Within rev-vdW-DF2, AlH2(N(CH3)2) adsorbed on Al-terminated Ni2Al3(10-11) is found to have a nearest-neighbor distance from adsorbate Al to surface Al of 2.53 angstrom, a shortest N–Al bond length between adsorbate and surface of 2.02 angstrom, a shortest H–Al bond length between adsorbate and surface of 1.75 angstrom, an Al–N bond length in the adsorbate of 2.00 angstrom, a largest C-N bond length inside the adsorbate of 1.49 angstrom and a largest Al-H bond length inside the adsorbate of 1.80 angstrom.

Within detailed balance with unit sticking on optB88-vdW//rev-vdW-DF2, HCl on the (001) face of Al/Cu-terminated η2-CuAl in the b < c < a setting (remark: the same calculation in rev-vdW-DF2 missed its lab check on binding energies) is found to have a log10 k_des (s⁻¹) at 200 °C of 10.8, a log10 k_des (s⁻¹) at 300 °C of 11.4 and a log10 k_des (s⁻¹) at 400 °C of 11.8.

Within HSE06 on r2SCAN geometries, an O atom (bonded to 2 In and 2 Ga at 1.82 to 2.38 Å) in a-In-Ga-O (cation ratio In:Ga = 3:1) (defect-free, quenched sample 8) (remark: such values missed their lab check; a learned potential made the glass) is found to have a ¹⁷O quadrupolar coupling constant C_Q of 3.72 MHz.

The 42 In atoms in amorphous In-Ga-Zn oxide (In:Ga:Zn = 3:1:1) (defect-free, quenched sample 8) was studied in r²SCAN (remark: such values missed their lab check, which had only other elements; a learned potential made the glass), where its avg. ¹¹⁵In QCC magnitude (C_Q, all sites) equals 192 MHz, its mean abs(C_Q) of ¹¹⁵In (21 sites, In–O CN = 5) equals 201 MHz and its mean abs(C_Q) of ¹¹⁵In (19 sites, In–O CN = 6) equals 190 MHz.

the reaction in which HF, acting with HCl, splits the Si–O bond of Si(OSiH3)(CH3)2–OSiH3 (a cluster model of a low-dielectric-constant organosilicate) in water (3 further explicit waters, etchant at 1 mol/L, its parts already together, an alternative to the lowest path found, direct path with no adduct) was studied in PBE0-D3(BJ)/SMD//B3LYP-D4 (remark: this method missed its lab check), where its free energy of activation ΔG_act (25 °C, max. rise from reactants or any prior minimum) equals 84.3 kJ/mol.

Within HSE06, the point defect Re_Si in alpha-quartz silicon dioxide in P3_221 (charge +1, spin 1, about C2 symmetry, nucleus: O with 2 Si at 1.60 to 1.62 Å, 4.14 Å from the atom with the most spin, mean of 2 alike) is found to have a ¹⁷O Fermi contact term of -0.74 MHz, a ¹⁷O anisotropic HFCC A_aniso (A∥ = A_iso + 2A_aniso) of -0.27 MHz, a ¹⁷O quadrupole coupling constant of -5.21 MHz, a η of 0.23, a spin density integrated over the atom's Voronoi cell of 0.002 electrons and a l = 1 component of the spin population in the atom's PAW sphere of 0.001 electrons.

a Si dangling bond (backed by three C) with added SH near the interface of Al2O3 on 4H-SiC(0001) (0.9 Å into the 4H-SiC from interface 1, the Si face, (0001), of 4H-SiC against Al2O3) was studied in r²SCAN (remark: one site in one model; the passivant also bonds to other atoms; its depth differs with its charge; this method missed its lab check), where its relaxed S-H bond length, charge 0 equals 1.340 angstrom, its S-H stretch harmonic vibrational frequency in the 0 charge state equals 2647 1/cm, its anharmonic sulfur-hydrogen stretching wavenumber, charge 0 equals 2533 1/cm, its harmonic S–D stretching frequency, charge state 0 equals 1901 1/cm and its anharmonic S-D stretching frequency, charge state 0 equals 1842 1/cm.

Within BEEF-vdW on rev-vdW-DF2 geometries, an ordered monolayer of the phosphonic acid C4H11O3P (R-PO(OH)2 → RPO3* + H2, R = butyl) on unmodified aluminum (111) (3.63 molecules per nm², 1 per cell) (remark: this kind of calculation missed its lab check; such changes were mostly too negative; a thicker slab binds a little more weakly) is found to have a coating-induced work function change of -1.01 eV.

Within RPBE ΔSCF on r2SCAN+rVV10 geometries, a Si atom (bonded to O and 3 C) of intact adsorbed SiMe3(OH) on (111) surface of iridium with 25% of its fcc hollows occupied by oxygen in a 2×2 superstructure (coverage 0.98 per nm²) (remark: its lab check passed, but had no case like this) is found to have an EB(Si 2p3/2) (EF = 0, calibrated to one experimental line) of 100.86 eV.

the gas-phase ligand exchange Ta((CH3)3CN)(N(CH3)2)3 + SiH(CH3)3 → TaH((CH3)3CN)(N(CH3)2)2 + Si(CH3)3(N(CH3)2) was studied in r2SCAN-D4//ωB97X-D3(BJ) (remark: not checked against measurements), where its enthalpy change of the reaction at 298 K equals 38.9 kJ/mol.

the cleavage of the Si-H bond of SiH2(GeH3)-H (a cluster model of SiGe) by OH⁻ with N(CH3)4⁺ in aqueous solution (3 further explicit waters, etchant at 1 mol/L, its parts already together, associative path) was studied in ωB97M-V/C-PCM//B3LYP-D4 (remark: this method missed its lab check), where its ΔG(separated reactants → reactant complex) at 25 °C equals 35.7 kJ/mol, its activation free energy from the separated reactants to the first transition state (Si–O bond formation) at 25 °C equals 36.1 kJ/mol, its Gibbs free energy of the first intermediate (adduct) relative to the separated reactants at 25 °C equals 0.8 kJ/mol, its Gibbs free energy of TS2 (Si–H bond cleavage) relative to the separated reactants at 25 °C equals 58.5 kJ/mol, its Gibbs energy of the 2nd intermediate with respect to the infinitely separated reactants at 25 °C (bond ruptured, new group attached to the centre) equals 42.8 kJ/mol and its Gibbs free energy of the product complex relative to the separated reactants at 25 °C equals -68.5 kJ/mol.

a zero-bias MIM junction of FE ZrO2(001) (Pca2_1) with W(110) on both sides (8 cation planes thick, bcc W strained to fit the film, abrupt single-domain model, polarization counted from cubic fluorite, with 1 O removed for each outermost cation at its top interface, polarized away from the top interface) was studied in r2SCAN+rVV10 (remark: not checked against measurements; includes any change in the interface's reconstruction), where its O extraction energy from the stoichiometric interface (μO from O2 at 0 K, no correction applied) equals 4.47 eV per O removed.

Within RPBE ΔSCF on r2SCAN+rVV10 geometries, an F atom (bonded to C; one of 6 alike) of intact adsorbed hexafluoroacetylacetone (enol) on TiN(111) with a mixed O/OH termination (O:OH = 2:1) filling all sites of the next N layer (coverage 1.08 per nm²) (remark: not checked against measurements; an idealized termination; a bond of the surface opens) is found to have a core-level F 1s binding-energy shift (relative to F bonded to C in gaseous Hhfac, a mean over 6 such atoms, after adding the adsorbate-free surface's work function) of -3.06 eV.

Within PBEsol on rescaled r2SCAN geometries, the point defect Cl_i in titanium monocarbide (TiC) in Fm-3m (Cl takes a site of C and pushes that atom out, under 1 bar of Cl2, if no compound forms) (remark: not checked against measurements; the lowest interstitial has a host atom off its site, which may take a high barrier to reach) is found to have a log10 of the chlorine solubility (atoms per host atom) at 100 °C of -49.3, a log10 of the chlorine solubility (atoms per host atom) at 400 °C of -29.0 and a log10 of the chlorine solubility (atoms per host atom) at 800 °C of -19.6.

Within RPBE on rescaled PBEsol geometries, a large monolayer-high island on the (110) surface of molybdenum (Mo) in Im-3m (unreconstructed, Wulff shape at 0 K from the step along [1-10], the step along [1-11] and the step along [001]) (remark: the same calculation in r2SCAN+rVV10 missed its lab check) is found to have an island aspect ratio (maximum width/minimum width) of 1.36, a fraction of the island perimeter made up of steps along [1-10] of 10 %, a fraction of the island perimeter made up of steps along [1-11] of 75 % and a fraction of the island perimeter made up of steps along [001] of 15 %.

Within HSE06 on r2SCAN geometries, an O atom (bonded to 4 In; 3.48 Å from the defect) at interstitial H (charge +1; as a hydroxyl; nearest metals In at 2.7 Å, In at 2.7 Å, In at 2.7 Å, In at 3.2 Å and In at 3.2 Å) in amorphous In-Ga-Zn oxide (In:Ga:Zn = 10:1:1) (remark: such values missed their lab check; a learned potential made the glass; the structure isn't a minimum in HSE06) is found to have a ¹⁷O quadrupolar coupling constant C_Q of 2.66 MHz.

Within r2SCAN molecular dynamics, the recoil ejection of Cl from the surface of HCl-treated Si(110) (starting termination of one H per top Si, uptake of 1.6 HCl per nm²) (kick along the outward normal to the Cl atom, which has 1 Cl-Si bond to the surface and is outermost, 1.25 nm² cell at 0 K) (remark: not checked against measurements) is found to have an outward translational energy of desorbed Cl2(SiH) (estimated, 4.276 eV recoil) of 0.19 eV, an outward translational energy of desorbed Cl2(SiH) (estimated, 4.828 eV recoil) of 0.49 eV, an outward translational energy of desorbed Cl2(SiH) (estimated, 6.154 eV recoil) of 0.78 eV and an outward translational energy of desorbed Cl2(SiH) (estimated, 6.565 eV recoil) of 0.81 eV.

The V_O-S_O complex in monoclinic hafnium dioxide (charge -1, spin 1/2, on the O site with 3 Hf at a mean 2.08 Å and the O site with 3 Hf at a mean 2.08 Å, about C1 symmetry, nucleus: Hf with 6 O at 2.03 to 2.30 Å and 1 S at 3.32 Å, 3.87 Å from the atom with the most spin) was studied in PBEsol on HSE06 geometries (remark: this charge is never the stable one), where its spin density integrated over the atom's Voronoi cell equals -0.003 electrons.

Within HSE06 on r2SCAN+rVV10 geometries, polar orthorhombic (Pca21) HfO2 with Mg on 3.12% of the cation sites and Nb on 6.25% of the cation sites (stress-free, one quasi-random Hf29Nb2MgO64 cell, uniform polarization reversal with the polar and spacer layers swapping roles) (remark: not checked against measurements; may be too low, as this method's own top may lie elsewhere; another path to the same state is lower) is found to have a switching barrier Eb of 36.2 meV per formula unit.

Within r2SCAN+rVV10 with HSE06 band edges, Ca on Mg's site in Mg3CdTe4 in P-43m (an ordered alloy, in the growth that favours it most, with chemical potentials relative to the elements of -2.79 eV for Ca and -1.02 eV for Mg) (remark: not checked against measurements) is found to have a defect formation energy at the valence band maximum (q = +2) of 1.56 eV, a defect formation energy at the valence band maximum (q = 0) of 0.89 eV and a formation energy for EF in the middle of the band gap of 0.89 eV.

SiMe3Cl adsorbed on InP(100)-(2×2), ending in P dimers with one H each (coverage 0.72 per nm², intact) was studied in ωB97M-V//r2SCAN+rVV10 (remark: not checked against measurements), where its adsorption energy, defined as E(adsorbate/surface) − E(surface) − E(free adsorbate) equals -0.66 eV.

Within RPBE on r2SCAN geometries, the neutral point defect V_Sc in ScAl in Pm-3m (remark: not checked against measurements) is found to have a formation energy referenced to bulk Sc of 1.04 eV.

Within PBEsol + defect scattering theory, the V_Nb-C_i complex in niobium metal (Nb) in Im-3m is found to have a dilute-limit defect resistivity per at.% of 7.75 μΩ cm per at.%.

An O atom (bonded to 1 In, 1 Ga and 1 Zn; 3.84 Å from the defect) at interstitial H (charge +1; as a hydroxyl; nearest metals Zn at 2.4 Å, Ga at 2.7 Å, Zn at 2.8 Å, Ga at 2.8 Å and Zn at 2.9 Å) in low-density amorphous InGaZnO4 (5.53 g/cm³) was studied in r²SCAN (remark: such values missed their lab check; a learned potential made the glass), where its ¹⁷O quadrupolar coupling constant C_Q equals 5.68 MHz and its quadrupole asymmetry parameter η equals 0.43.